DFT results

formula; symmetry; case; method; remark; result
indium sesquitelluride; -; sheet, two layers, parallel, Te over In; DFT-LDA; -; work function 5.47 eV
Sr2SeSO6; Pm; 1 + 1 superlattice; GGA-PBEsol; -; highest zone-centre vibration of the computed cell 930.9 cm⁻¹
Cs2HgPbF6; P4/mmm; 1 + 1 superlattice; GGA-PBE; -; "density 5.939 g/cm³; mean distance to the nearest neighbour 2.538 Å; lattice constant a 4.825 Å; lattice constant c 9.458 Å; mean distance from Pb to its 6 nearest neighbours 2.431 Å; mean distance from Hg to its 6 nearest neighbours 2.362 Å"
TiSnO4; P-421m; 2 + 2 superlattice; GW (G₀W₀@PBE); -; calculated band gap 3.17 eV
SnMgGe2N4; Cm; -; GGA-PBEsol; -; volume 13.3 Å³/atom
AlGaN2; Pmc21; 1 + 1 superlattice; GGA-PBE; -; "density 4.618 g/cm³; mean distance to the nearest neighbour 1.919 Å; lattice constant a 3.175 Å; lattice constant b 5.490 Å; lattice constant c 5.145 Å; mean distance from Ga to its 4 nearest neighbours 1.971 Å"
LuTlPI; -; sheet, two layers, turned 180°, Tl over Lu; HSE; doubtful: the run may have ended in a false, metastable or unconverged electronic or spin state; ionization energy 6.18 eV
CdInAlS4; -; sheet, two layers, turned 180°, S over a deeper S; RPBE+D3; doubtful; electron affinity 3.95 eV